r2SCAN+rVV10 predicts that the etch step (*O)SiF3 + CH3F(g) → *OCH3 + SiF4(g) (CH3F breaking the last Si-O back bond; once the site has reacted with 2 HF) on a-SiO2 with a surface fluorine concentration of 4.1 at./nm² (at the Si that starts bonded to F at 1.56, F at 1.57, F at 1.57 and O at 1.60 Å, whose 1.60 Å bond breaks, 1.45 nm² cell) (remark: one patch of a glass that a learned potential made; one site of one small amorphous model; the surface is metastable, as it has a lower form) has a Si-F distance at the transition state (a bond that the reaction forms) of 1.71 Å, a O-C distance at the transition state (a bond that the reaction forms) of 2.25 Å, a fluorine–carbon separation in the transition state for the bond that breaks of 2.17 angstrom, a silicon–oxygen separation in the transition state for the bond that breaks of 1.70 angstrom and a ν_imag(TS) (lower bound) of 426 cm⁻¹. r2SCAN+rVV10 gives the etch step (*NH)(*O)SiF2 + HF(g) + H2O(g) → (*NH)SiF3 + *OH + H2O(g) (HF breaking the Si-O back bond, with H2O as the proton's relay; once the site has reacted with 1 HF) on NH2/OH/NH-terminated a-Si2N2O (1.7, 3.4 and 3.4 groups/nm², respectively) (at the Si that starts bonded to F at 1.58, F at 1.60, O at 1.62 and N at 1.68 Å, whose 1.62 Å bond breaks, 1.18 nm² cell) (remark: one patch of a glass that a learned potential made; one site of one small amorphous model; the saddle covers only a later part of the step; the surface is metastable, as it has a lower form) a Si-F distance at the transition state (a bond that the reaction forms) of 2.42 Å, a transition-state O-H distance, shorter of the two bonds made of 1.46 angstrom, an O-H distance at the TS (longer of the two bonds formed) of 2.46 angstrom, a fluorine–hydrogen separation in the transition state for the bond that breaks of 0.99 angstrom, an oxygen–hydrogen separation in the transition state for the bond that breaks of 0.97 angstrom and a silicon–oxygen separation in the transition state for the bond that breaks of 1.75 angstrom.